Simulation summary

[r2SCAN] SrTa2S4 (Imm2): calculated density = 6.57 g cm⁻³
[PBEsol] TlPbSe₂ (P4/mmm): calculated density = 8.61 g cm⁻³, DOS(EF) = 0.42 per eV per atom
[PBEsol] Cs₂Na₃(CN₂)₂(N₃) (Fmm2): calculated density = 3.38 g cm⁻³
[r2SCAN] Al4Sb2O9 (Pbam): calculated density = 4.68 g cm⁻³, decomposition energy ΔEd (compound minus competing phases) = 0 meV atom⁻¹, E_coh per atom = 5.68 eV/atom
[r2SCAN+rVV10] KBi₂Po₂ (R3̄m): calculated density = 7.55 g cm⁻³, decomposition energy ΔEd (compound minus competing phases) = 214 meV atom⁻¹, E_coh per atom = 2.42 eV/atom, DOS(EF) = 0.72 per eV per atom
[r2SCAN+rVV10] Pd₂Cu₂Zn₃Sn (R3̄m): calculated density = 9.56 g cm⁻³, decomposition energy ΔEd (compound minus competing phases) = 61 meV atom⁻¹, E_coh per atom = 3.49 eV/atom, DOS(EF) = 0.28 per eV per atom
[PBE] Mo3Rh (Pm-3n): calculated density = 10.52 g cm⁻³, decomposition energy ΔEd (compound minus competing phases) = 100 meV atom⁻¹, E_coh per atom = 6.17 eV/atom, DOS(EF) = 1.47 per eV per atom
[r2SCAN+rVV10] Sn5Sb4Te3 (P3m1), no spin: calculated density = 6.75 g cm⁻³, E_coh per atom = 3.11 eV/atom, DOS(EF) = 0.442 per eV per atom